{"compound": "Ba9In4", "space_group": "I4/m", "system": "(101)-oriented surface, d_slab = 5.4 Å", "method": "LDA", "work function Φ [eV]": 0.47}
{"compound": "BaSr3Pd", "space_group": "I4mm", "system": "(100)-oriented surface, d_slab = 9.1 Å", "method": "r²SCAN", "work function Φ [eV]": 2.52}
{"compound": "Pt2ZnGa2", "system": "film, in (100) orientation,, thickness: approx. 14 Å, indexing: ordered cell, substitution: Al for outermost Ga", "method": "HSE06", "work function Φ [eV]": 4.82}
{"compound": "Ti3Ni2", "space_group": "P4/mmm", "system": "(110)-oriented surface, d_slab = 4.2 Å", "method": "r²SCAN", "work function Φ [eV]": 4.00}